compound & system & method & remark & Gibbs free energy increase at 25 °C between the two points that define the ωB97M-V barrier [kJ/mol] \\
\hline
acid hydrolysis of the Ga–P bond in the GaP cluster model Ga(OH)₂(H₂O)-PH₂ by aqueous H₃O⁺ & 6 extra explicit H2O, [etchant] = 1 M, hydrolysis pathway & B3LYP-D4/C-PCM & this method missed its lab check; the metal has fewer neighbors than in many solids, so may react far more easily than its film; the metal may hold too few waters; ωB97M-V's barriers on metals are below measured ones & 61.6 \\
H₂SO₄-mediated Ge–O bond scission in the GeO₂ model cluster Ge(OH)₃-OGe(OH)₃ in water & 3 more waters included explicitly, 1 mol dm⁻³ etchant with its components already associated, proceeds associatively & B3LYP-D4/C-PCM & this method missed its lab check & 20.2 \\
aqueous cleavage of the Ge-O bond of GeH2(GeH3)-OH (a cluster model of germanium) by HF with H3O⁺ & 3 more waters included explicitly, 1 mol dm⁻³ etchant with its components already associated, proceeds associatively & B3LYP-D4/C-PCM & this method missed its lab check; rough, as its top isn't a saddle & 8.4 \\
oxidative attack by aqueous H₂O₂ on the Ge–H bond of the Ge model cluster GeH(GeH₃)₂-H & oxidation in a single elementary step, 1 molar etchant, 2 more waters included explicitly & B3LYP-D4/C-PCM & this method missed its lab check; B3LYP-D4 and ωB97M-V disagree, so the saddle may be misplaced; ωB97M-V's barriers for Ge and SiGe are far above those from measured etch rates & 111.4 \\
H₃O⁺-promoted hydrolysis of the Si–N bond of the Si3N4 model cluster Si(NH₂)F₂-NH₂ in water & 1 M etchant, 3 more waters treated explicitly, associative channel & B3LYP-D4/C-PCM & this method missed its lab check; another path, with a much lower barrier, may be taken instead; ωB97M-V's Si-N barriers are far below those from measured etch rates & 58.9 \\
the aqueous oxidation of the Ge-Si bond of GeH2-Si on an edge of a ten-atom cage cut from silicon and capped with H, as on a (100) face, with Si elsewhere (a cluster model of SiGe) by HO2⁻ & 3 further explicit waters, etchant at 1 mol/L, multistep oxidation & B3LYP-D4/C-PCM & this method missed its lab check; ωB97M-V's barriers for Ge and SiGe are far above those from measured etch rates & 54.2 \\
the aqueous cleavage of the Si-C bond of Si(OH)3-CH(SiH3)2 (a cluster model of SiC or SiCO) by OH⁻ & 3 further explicit waters, etchant at 1 mol/L, associative path & B3LYP-D4/C-PCM & this method missed its lab check & 100.8 \\
the aqueous cleavage of the Si-N bond of SiH(OH)2-NHSiH3 (a cluster model of silicon nitride) by water (helped by H3PO4) & 3 further explicit waters, etchant at 1 mol/L, associative path & B3LYP-D4/C-PCM & this method missed its lab check; ωB97M-V's Si-N barriers are far below those from measured etch rates & 41.4 \\
In-N bond-breaking step in wet etching of InN (modeled by the In(OH)F(H₂O)-NHIn(OH)₂(H₂O) cluster) by liquid water & +3 explicit H2O, pure H2O, hydrolysis & B3LYP-D4/C-PCM & this method missed its lab check; the metal has fewer neighbors than in many solids, so may react far more easily than its film; the metal may hold too few waters; ωB97M-V's barriers on metals are below measured ones; forms with a further bridge, which can be much lower, were left out & 61.6 \\
HF₂⁻-induced Si–O bond scission in Si(CH₃)(OH)₂–OSi(OH)₃ (low-k OSG cluster model) in aqueous solution & 1 M etchant, 3 more waters treated explicitly, associative channel & B3LYP-D4/C-PCM & this method missed its lab check & 44.7 \\
aqueous Si(OSiH₃)F₂-OSiH₃ + H₂PO₄⁻ reaction (Si–O cleavage, SiO₂ cluster model) & 1 M etchant, 3 more waters treated explicitly, associative channel & B3LYP-D4/C-PCM & this method missed its lab check & 53.8 \\
Si-H scission by HF₂⁻ (aq., Si(OSiH₃)(SiH₃)₂-H cluster for native Si oxide) & 1 M etchant, 3 more waters treated explicitly, associative channel & B3LYP-D4/C-PCM & this method missed its lab check; rough, as its top isn't a saddle & 86.6 \\
the aqueous cleavage of the Ga-Sb bond of GaCl2(H2O)-SbH2 (a cluster model of GaSb) by acid hydrolysis with H3O⁺ & 3 further explicit waters, etchant at 1 mol/L, hydrolysis & B3LYP-D4/C-PCM & this method missed its lab check; the metal has fewer neighbors than in many solids, so may react far more easily than its film; the metal may hold too few waters; ωB97M-V's barriers on metals are below measured ones & 80.1 \\
bond-cleaving attack of water, assisted by ethylenediamine (en), on the Si–N bond of the Si3N4 cluster model Si(OH)₃-NH₂ in the aqueous phase & 1 M etchant, 3 more waters treated explicitly, associative channel & B3LYP-D4/C-PCM & this method missed its lab check; ωB97M-V's Si-N barriers are far below those from measured etch rates & 32.8 \\
Si–N bond cleavage by HF together with H₃O⁺ in the silicon nitride cluster model Si(NH₂)(OH)₂-NH₂ in aqueous solution & 3 more waters included explicitly, 1 mol dm⁻³ etchant with its components already associated, proceeds associatively & B3LYP-D4/C-PCM & this method missed its lab check; ωB97M-V's Si-N barriers are far below those from measured etch rates & 39.8 \\
aqueous cleavage of the Sn-O bond of Sn(OH)3-OZn(OH)(H2O)2 (a cluster model of an oxide of In, Ga, Zn or Sn, such as IGZO or ITO) by water & +3 explicit H2O, pure H2O, hydrolysis & B3LYP-D4/C-PCM & this method missed its lab check; the metal has fewer neighbors than in many solids, so may react far more easily than its film; the metal may hold too few waters; ωB97M-V's barriers on metals are below measured ones; forms with a further bridge, which can be much lower, were left out & 40.3 \\